Compound & System & Theory & Remark & ¹⁷O quadrupolar coupling constant C_Q [MHz] \\
\hline
a-InGaZnO$_4$ & O atom (bonded to 1 In and 2 Ga; 3.14 Å from the defect) at an O vacancy (charge +2; the missing O was bonded to 3 In and 1 Ga; nearest metals In at 2.2 Å, Ga at 2.4 Å, In at 2.4 Å, In at 2.6 Å and Ga at 3.4 Å) & HSE06 on r²SCAN geometries & such values missed their lab check; a learned potential made the glass & 3.95 \\